Calculated properties

Rb2LaScS4 [P2/m] by r²SCAN+rVV10 → Rb 4p electron count per atom (filled states) 6.0, Rb 4p-band center vs. VBM (occupied states) -10.27 eV, La 5d electron count per atom (filled states) 1.8, La 4f electron count per atom (filled states) 0.2, La 4f-band center vs. VBM (occupied states) -0.85 eV, Sc 3d electron count per atom (filled states) 1.5
Be2ZnKF8 [R-3, No. 148] by HSE06 → magnitude of the largest Zn magnetic moment within atomic spheres 0.20 μB, magnitude of the largest F magnetic moment within atomic spheres 0.16 μB
C3H10Cl5Hg2N [P-1, No. 2] by r²SCAN+rVV10 → energy above the ground-state hull 62 meV atom⁻¹, E_coh per atom 3.30 eV atom⁻¹, theoretical density 3.48 g cm⁻³, ΔEf with SOC -0.472 eV atom⁻¹
AuPbLiS2 [P2/c, No. 13] by r²SCAN shifted to the HSE06 gap → theoretical offset of the absorption onset above the band gap 1.42 eV, photon energy at which the direct absorption coefficient reaches 10 μm⁻¹ 2.95 eV, linear absorption coefficient (direct transitions, 589 nm) 0.51 per μm, photovoltaic efficiency limit of a 0.5 μm film from direct optical transitions 6.7 %
AuCe2P3 [Pnma, No. 62] by r²SCAN → saturation magnetization 0.17 T, spin polarization P at the Fermi energy 78 %
Al4Ir3MgLa2 [P-4m2, No. 115] by r²SCAN → DOS at EF with SOC 0.65 per eV per atom, cohesive energy Ec including the spin-orbit interaction 5.04 eV atom⁻¹
Sn2PtPdBa [I-4m2, No. 119] by r²SCAN → ρλ figure of merit along the worst transport axis 21.8 ×10⁻¹⁶ Ω m²
GeBrF [P21/m, No. 11] by r²SCAN+rVV10 → formation energy per atom -1.35 eV atom⁻¹
C7H5ClN2O [P21/c, No. 14] by r²SCAN+rVV10 → N 2p electron count per atom (filled states) 3.9, N 2p-band center vs. VBM (occupied states) -5.40 eV, Cl 3p electron count per atom (filled states) 5.1, Cl 3p-band center vs. VBM (occupied states) -3.85 eV
Pt2PdHf [P4/mmm, No. 123] by r²SCAN → shear modulus 110 GPa, tensile modulus 286 GPa, ν 0.30, theoretical density 17.5 g cm⁻³, K 233 GPa, AU 0.20
Ga2CuPt4Mg [R-3m, No. 166] by r²SCAN → Pt 5d electron count per atom (filled states) 9.2, occupied Pt 5d band center relative to the Fermi level -3.75 eV, Cu 3d electron count per atom (filled states) 9.7, occupied Cu 3d band center relative to the Fermi level -2.70 eV, Ga 4s electron count per atom (filled states) 1.2, occupied Ga 4s band center relative to the Fermi level -7.98 eV
Au3PtLa2Ge4 [P-4m2, No. 115] by r²SCAN → bandwidth of hyperbolic dispersion 0.00 eV, mean imaginary part of the interband dielectric function from 800 to 2500 nm 30
Ni2FeLa [P63/mmc, No. 194] by r²SCAN → La 5d electron count per atom (filled states) 2.3, occupied La 5d band center relative to the Fermi level -2.32 eV, La 4f electron count per atom (filled states) 0.2, occupied La 4f band center relative to the Fermi level -1.75 eV, Fe 3d electron count per atom (filled states) 6.6, occupied Fe 3d band center relative to the Fermi level -2.86 eV
AuTlBr2Cl2 [C2/c, No. 15] by r²SCAN+rVV10 → average volume of thallium atoms by Bader partitioning 30.7 Å^3, average volume of gold atoms by Bader partitioning 21.1 Å^3, average volume of bromine atoms by Bader partitioning 32.3 Å^3, average volume of chlorine atoms by Bader partitioning 27.6 Å^3
Zn11MnZr [C2/m, No. 12] by r²SCAN → second-order elastic constant C44 90.1 GPa, second-order elastic constant C55 71.6 GPa, second-order elastic constant C66 68.3 GPa, second-order elastic constant C15 -2.6 GPa, second-order elastic constant C25 -3.7 GPa, second-order elastic constant C35 4.3 GPa
Y3Rh2 [P-3m1] by r²SCAN → Y-4d N(EF) per eV per Y atom 0.63, Rh-4d N(EF) per eV per Rh atom 0.12